Computed values

According to HSE06 hybrid DFT, orthorhombic Ga3In3PSb5 (Pmm2) (biaxially strained by -3.6% in the (001) plane) has a calculated electronic band gap of 0.00 eV.
At the PBEsol+SOC level, hexagonal Co3Mo (P-6m2) shows a calculated electronic band gap of 0.00 eV.
According to r2SCAN meta-GGA, Sc4Ni6SnGe3 (Pm) (at 3 GPa) has a calculated electronic band gap of 0.00 eV.
At the evGW0@r2SCAN level, an atomically thin sheet of Pb2SeTe shows a calculated electronic band gap of 1.88 eV.
At the r2SCAN meta-GGA level, Mg3Y4Ga (P4/mmm) (+4.5% biaxial strain in the (001) plane) shows a calculated electronic band gap of 0.00 eV.
According to GGA-PBEsol, tetragonal CrRb2Cl2Br2 (I4/mmm) (↑↓↑↓ spin stacking of (110) planes) has a calculated electronic band gap of 0.00 eV.
According to GGA-PBEsol, Ge4SSe2Te (R3m) (remark: doubtful: it relaxed to a cell whose proportions differ from the given one's by over 8%) has a calculated electronic band gap of 0.30 eV.
According to r2SCAN+D3(BJ), Zr2GeBiTe2 (P-4m2) has a calculated electronic band gap of 0.00 eV.
According to GGA-PBEsol, hexagonal Nb3V3Ge2Si (P-62m) (ferromagnetic) has a calculated electronic band gap of 0.00 eV.
At the HSE06 hybrid DFT level, orthorhombic Ni3V2 (Cmcm) shows a calculated electronic band gap of 0.00 eV.
At the SCAN+rVV10 level, SrCaAs4O8 (Cm) shows a calculated electronic band gap of 3.77 eV.
At the HSE06 hybrid DFT level, monoclinic TlAsP2S6 (P21) shows a calculated electronic band gap of 2.48 eV.
According to GGA-PBEsol, B2 ScAg (biaxially strained by -1% in the (001) plane) has a calculated electronic band gap of 0.00 eV.
At the vdW-DF-cx+U level, KLuTe2 (R-3m) shows a calculated electronic band gap of 1.21 eV.
According to GGA-PBEsol, trigonal Cu2Pt2Co (P-3m1) (-2.4% [0001] uniaxial strain) has a calculated electronic band gap of 0.00 eV.
According to SCAN, YIn2AlN4 (C2/m) has a calculated electronic band gap of 1.36 eV.
According to r2SCAN+rVV10, C10H8ClN3 (P-1) has a calculated electronic band gap of 2.70 eV.
According to r2SCAN meta-GGA, orthorhombic Ag3Cu3Ti2 (Pmm2) (biaxially strained by -1.2% in the (001) plane) has a calculated electronic band gap of 0.00 eV.
According to GW (G0W0 from r2SCAN), monoclinic Hg3ZnBeTe5 (Pm) (biaxially strained by -1% in the (001) plane) has a calculated electronic band gap of 0.74 eV.
According to HSE06 hybrid DFT, hcp aluminium (P63/mmc) (+5.4% [0001]/[11-20] shear strain) has a calculated electronic band gap of 0.00 eV. As measured, unstrained Al (phase not stated) has a band gap of 0 eV (a metal, no gap).
According to HSE06 hybrid DFT, orthorhombic SnMg3Ag2Zr2 (Fmmm) (lattice fixed to that of Zr2Ag2In3Sn) has a calculated electronic band gap of 0.00 eV.
According to rVV10, monoclinic ScSbSe3 (P21/m) (biaxially strained by +0.8% in the (001) plane) has a calculated electronic band gap of 0.68 eV.
At the HSE06 hybrid DFT level, tetragonal PdFeCo2 (P4/nmm) shows a calculated electronic band gap of 0.00 eV.
According to GGA-PBEsol, rhombohedral PdPt2RhSc4 (R-3m) has a calculated electronic band gap of 0.00 eV.